Computed values

amorphous In-Ga-Zn oxide (In:Ga:Zn = 1:2:1), Ga atom (bonded to 4 O; to 5 O without the defect; 2.76 Å from the defect) at interstitial H (charge +1; as a hydroxyl; nearest metals Ga at 2.4 Å, Ga at 2.4 Å, Ga at 2.7 Å, Ga at 2.8 Å and Ga at 3.2 Å) | r²SCAN (remark: such values missed their lab check; a learned potential made the glass; includes a lasting rearrangement of the glass; the sign means little, as η is near 1) | quadrupole coupling C_Q of ⁷¹Ga -16.0 MHz | field-gradient asymmetry η 0.99
SiO2 (amorphous, dried, strained and exposed Si, free OH: 1.4/nm²), surface Si atom (bonded to 4 O, and to S of the adsorbate; 1.5 Å below the adsorbate-free surface's top heavy atom) beside intact adsorbed BuSH, surface concentration Γ = 0.69 nm⁻² | HSE06 ΔSCF on r²SCAN+rVV10 geometries (remark: its lab check passed, but had no case like this; one small patch, and a learned potential made the glass; the surface is metastable, as it has a lower form) | core-level Si 2p3/2 binding energy (from the vacuum level of the adsorbate-free surface, calibrated to one measured line) 109.34 eV | core-level Si 2p3/2 binding-energy shift (relative to the substrate's own line) 0.49 eV
the first transition state in the aqueous cleavage of the Si-O bond of Si(OH)3-OSiH3 (a cluster model of SiO2) by HF2⁻, 2 further explicit waters, etchant at 1 mol/L, associative path; at this point: Si-F forms | B3LYP-D4/C-PCM | Si-O distance (bond to the leaving group) 1.663 Å | magnitude of the imaginary frequency 136 cm-1 | Si-F distance (forming bond) 2.141 Å | angle between the forming bond and the bond to the leaving group 179 degrees
ruthenium monoaluminide (space group Pm-3m), isotropic in-plane tensile strain, (100) orientation, out-of-plane lattice spacing optimized | r²SCAN (remark: run without spin, though a magnetic state lies lower at the highest stress; past the first instability in r2SCAN) | strain energy (at 12% biaxial strain) 350.7 meV/atom | strain energy (at 14% biaxial strain) 458.2 meV/atom | strain energy (at 16% biaxial strain) 571.9 meV/atom | strain energy (at 18% biaxial strain) 687.6 meV/atom
gaseous BOCl, name: chlorooxoboron | B2GP-PLYP-D3(BJ)//ωB97X-D3(BJ) (remark: not checked against measurements) | vertical ionization energy 12.85 eV | adiabatic ionization energy 12.45 eV | adiabatic electron affinity 0.11 eV | anion vertical detachment energy 1.76 eV
wurtzite AlN alloyed with Be and Si at 12.5% and 12.5% of the cation sites, respectively, stress-free, Al36Be6Si6N48 SQS supercell, one configuration | HSE06 | longitudinal sound speed along c at open circuit 10.96 km/s
an isolated pair of neutral Co and Nb atoms, lowest electronic state found, spin-unrestricted | scalar-relativistic ωB97M-V (remark: unlike r2SCAN's) | net number of unpaired spins (1.1 Å apart) 2 | net number of unpaired spins (1.2 Å apart) 2
pristine (-111) facet of m-HfO2, S atom (in C2H5S; bonded to C, and to Hf of the surface; accepting an H bond from O) of reacted EtSH (split into C2H5S (on Hf) and H (on O)), surface concentration Γ = 0.76 nm⁻² | HSE06 ΔSCF on r²SCAN+rVV10 geometries (remark: not checked against measurements; other products may be lower) | core-level S 2p3/2 binding-energy shift (relative to S bonded to H and C in gaseous EtSH) -2.70 eV